First-principles data

Calculations on CrPt6Al (P4/mmm) with r2SCAN meta-GGA yield a logarithmic volume derivative of the magnetic moment of 0.87 and a bulk modulus of 241 GPa.